{"compound": "MgZnSSe", "space_group": "P3m1", "method": "vdW-DF-cx", "remark": "without LO-TO splitting", "ω_max(Γ) [cm^-1]": 351}